Calculated properties

Compound  Symmetry  System  Theory  Remark  Static dielectric constant  measured
orthorhombic tridymite (SiO2)  C2221, no. 20  -  DFT (PBE)  -  4  SiO2 (amorphous, vitreous silica): static permittivity 3.8 (293 K)
wurtzite ZnTe  P63mc  +1.5% biaxial strain in the (0001) plane  DFT (PBEsol)  doubtful  11  unstrained ZnTe (F-43m): static permittivity 9.7
O6 Sn1 Sr2 Zr1  I4/m, no. 87  uniaxial strain ε = +1.6% along [001]  DFT (PBEsol)  -  26  -
Cl8 Sn1 Zr1  P2, no. 3  -  PBE+D3(BJ)  -  7  -
Br1 Hg1 P1 Sr1  Pmm2, no. 25  uniaxial strain ∥ [010]: +2%, transverse dimensions constant  PBE+D3(BJ)  doubtful  13  -
ZnTeO4  F-43m  -  DFT (PBEsol)  -  6  -
Ga2Al3Sb5  C2  -  DFT (PBEsol)  doubtful  15  -
GaAl3As4  Amm2  -  r2SCAN+D3(BJ)-ATM  -  11  -
ordered Zn0.25Cd0.75Se  I-42m, no. 121  -  PBE+D3(BJ)  doubtful  19  -
monoclinic CaC2-II  -  -  DFT (PBEsol)  -  9  -
La2 O3  P6/mmm, no. 191  (0001) biaxial strain, ε = +2%  DFT (PBEsol)  -  24  unstrained La2 O3 (hexagonal, P-3m1): static permittivity 30
rutile MgF2  P42/mnm  -4.5% uniaxial strain along [100], other dimensions held  DFT (PBEsol)  -  5  unstrained MgF2 (P42/mnm): static permittivity 5.1 (hundreds of MHz to tens of GHz)
B3 BeS  -  -  DFT (PBEsol)  -  7  -
Mg2SSe  P-4m2  +1.2% biaxial strain in the (001) plane  DFT (PBE)  -  7  -
Ag1 Te2 Y1  P-421m, no. 113  uniaxial strain ε = +2% along [110]  DFT (PBEsol)  doubtful  20  -
layered perovskite KLaTiO4  -  -  DFT (PBEsol)  -  25  -
rhombohedral BaTiO3  -  -  DFT (PBEsol)  -  49  static permittivity 500 (trigonal perovskite, 173 to 203 K, approximate, below 100 MHz)
As2 K2 S6 Sn1  P-3, no. 147  keeping the Tl2As2SnS6 lattice  DFT (PBE)  -  12  -
F2 Lu1 Se2 Y1  R-3m, no. 166  (0001) biaxial strain, ε = -0.8%  DFT (PBE)  -  16  -
w-AlN  -  uniaxial strain ε = +0.5% along [0001]  DFT (PBEsol)  -  9  unstrained AlN (2H, P63mc): static permittivity 8.5
La1 O3 Sc1  P3m1, no. 156  -  DFT (PBEsol)  -  24  La1 O3 Sc1 (Pnma): static permittivity 30 (298 K)
c-BN  -  (001) biaxial strain, ε = +1%  DFT (PBE)  -  7  unstrained BN (zincblende, F-43m): static permittivity 7.1
ferruccite (NaBF4)  Cmcm, no. 63  -  DFT (PBE)  -  5  -
Hf1 O4 Si1  Cmmm, no. 65  -  DFT (PBE)  -  25  Hf1 O4 Si1 (amorphous): static permittivity 15
Ge3 N4  I-43d, no. 220  -  DFT (PBEsol)  -  12  Ge3 N4 (amorphous): static permittivity 8 (CVD film)
cubic LaAlO3  Pm-3m  -  DFT (PBEsol)  -  35  LaAlO3 (rhombohedral perovskite, R-3c): static permittivity 24 (approximate value)
ordered Sc0.5Ga0.5N  R-3m, no. 166  -  DFT-LDA  -  44  -
O4 Si1 Ti1  Cmmm, no. 65  keeping the GeSiO4 lattice  DFT (PBE)  doubtful  49  Ti0.5Si0.5O2 (alloy): static permittivity 23 (sol-gel film calcined at 600 C, 0.5 kHz to 13 MHz, approximate)
Mg5 O6 Zn1  P2/m, no. 10  uniaxial strain ε = -1.2% along [001]  DFT (PBE)  -  12  -
P4 Tl1 Y3 Zn1  P-43m, no. 215  -  DFT (PBE)  -  12  -
ordered Ba0.5Ca0.5Mg2As2  P2/m, no. 10  -  DFT (PBEsol)  doubtful  17  -
AlBN2  R3m  -0.5% uniaxial strain along [0001]  DFT (PBEsol)  -  10  -